Computed values

Calculations on NaBiCu₂O₄ (P4/nmm) with r2SCAN+U yield a magnetic moment of 0.00 μB per atom.
Calculations on ordered W₀.₅Mo₀.₅MnP₂ (P6̄m2) with r2SCAN yield a magnetic moment of 0.00 μB per atom.
Calculations on ScCrRh6 (P4/mmm) with r2SCAN yield a magnetic moment of 0.00 μB per atom.
With r2SCAN, we obtain for CaCuF6 (C2/m) a magnetic moment of 0.00 μB per atom.
With r2SCAN+U, we obtain for CuCoPu₂O₈ (Cmmm) a magnetic moment of 0.00 μB per atom.
With r2SCAN+U, we obtain for NaLaFeO₄ (I4mm) a magnetic moment of 0.57 μB per atom.
Calculations on Zr₉Re₄P (P6₃/mmc) with r2SCAN yield a magnetic moment of 0.05 μB per atom.
Calculations on AgMnF6 (I4/mmm) with r2SCAN+U yield a magnetic moment of 0.00 μB per atom.
Calculations on Sc₂Co₂Sn (Immm) with r2SCAN yield a magnetic moment of 0.22 μB per atom.
Calculations on CsBiMnSe₃ (Cmcm) with r2SCAN+rVV10 yield a magnetic moment of 0.00 μB per atom.
Calculations on Cu4Mg2V6O21 (P1) with r2SCAN+U yield a magnetic moment of 0.06 μB per atom.
Calculations on C₆H₈FeN₈O₂S₂ (C2/c) with r2SCAN+rVV10 yield a magnetic moment of 0.15 μB per atom.